DFT results

r²SCAN+rVV10 run on slab model of the tetragonal HfO2 (101) surface (P42/nmc, free-standing, 6 cation layers), indexed on a 3.6 × 3.6 × 5.2 Å cell, with 2 H2O taken up on each face, doped with 1 Al for Hf and 1 interstitial H per 45 Å² cell, dopants in the second cation layer at the face with the lower vacuum level before doping (remark: not checked against measurements; the doped film is only metastable; sensitive to the arrangement of H) finished: dopant-induced mean bond-vector change of cation layer 1 (layers counted from the face with the higher vacuum level prior to doping) = 0.02 Å, dopant-induced mean bond-vector change of cation layer 2 (layers counted from the face with the higher vacuum level prior to doping) = 0.07 Å, dopant-induced mean bond-vector change of cation layer 3 (layers counted from the face with the higher vacuum level prior to doping) = 0.22 Å, dopant-induced mean bond-vector change of cation layer 4 (layers counted from the face with the higher vacuum level prior to doping) = 0.37 Å, dopant-induced mean bond-vector change of cation layer 5 (layers counted from the face with the higher vacuum level prior to doping) = 0.53 Å, dopant-induced mean bond-vector change of cation layer 6 (layers counted from the face with the higher vacuum level prior to doping) = 0.62 Å